Calculated properties

Calculations on a (112̄0)-oriented surface of AgYSe₂ (space group P3̄m1) (16.1 Å film) with r2SCAN yield a computed band gap of 1.76 eV.
With HSEsol, we obtain for a (101)-oriented surface of Zn₂La₃Sr (space group P4/mmm) (14.5 Å film) a computed band gap of 0.00 eV.
Calculations on ordered ZnSe₀.₅Te₀.₅ (space group I4̄2d) with N12-SX yield a computed band gap of 2.16 eV. Measurements on ZnSe0.5Te0.5 (alloy, F-43m) find a band gap of 2.12 eV.
With r2SCAN, we obtain for a (100) film of YbCuSb2 (about 13 Å thick) a computed band gap of 0.00 eV.
Calculations on a (101̄0)-oriented surface of In₃Pt₂La₃ (space group P6̄2m) (20.2 Å film) with r²SCAN+SOC yield a computed band gap of 0.00 eV.
Calculations on WPd2Pt (space group Fmmm) with PBEsol yield a computed band gap of 0.00 eV.
Calculations on a (001) film of LaCaSi₂ (about 13 Å thick (on the ordered crystal's own axes), with Ga for the outermost Si) with HSE06 yield a computed band gap of 0.00 eV.
With HSE06+D3, we obtain for AlGeS₃ (space group P3̄1m) a computed band gap of 2.70 eV.